Compound & Symmetry & Theory & Cell volume per atom [Å^3/atom] \\
\hline
PdNb$_2$S$_4$ & R-3m, No. 166 & r2SCAN+rVV10 & 18.5 \\